Q: What does r2SCAN+rVV10 shifted to the HSE06 gap give for monoclinic C12H10CdCl2N6S2 in P2/c?
A: The calculated absorption onset relative to the band gap is 0.30 eV, the E_onset (direct absorption, α = 10/μm) is 1.50 eV, the absorption coefficient at 589 nm from direct transitions is 0.00 per μm and the ideal PCE at 0.5 μm absorber thickness (direct transitions only) is 17.4 %.

Q: What does r2SCAN+rVV10 shifted to the HSE06 gap give for orthorhombic Tl4AtCl3 in Cmmm?
A: The calculated absorption onset relative to the band gap is 0.30 eV, the E_onset (direct absorption, α = 10/μm) is 3.58 eV, the absorption coefficient at 589 nm from direct transitions is 0.00 per μm and the ideal PCE at 0.5 μm absorber thickness (direct transitions only) is 8.5 %.

Task: estimate the r2SCAN shifted to the HSE06 gap result for orthorhombic CuNd2KS4 in Cmcm (remark: 4f levels left out).
Answer: calculated absorption onset relative to the band gap 0.54 eV, E_onset (direct absorption, α = 10/μm) 3.47 eV, absorption coefficient at 589 nm from direct transitions 0.91 per μm and ideal PCE at 0.5 μm absorber thickness (direct transitions only) 12.3 %

Task: estimate the r2SCAN+rVV10 shifted to the HSE06 gap result for K2PaSb2Se6 in C2/m.
Answer: calculated absorption onset relative to the band gap 0.14 eV, E_onset (direct absorption, α = 10/μm) 3.54 eV, absorption coefficient at 589 nm from direct transitions 0.00 per μm and ideal PCE at 0.5 μm absorber thickness (direct transitions only) 10.0 %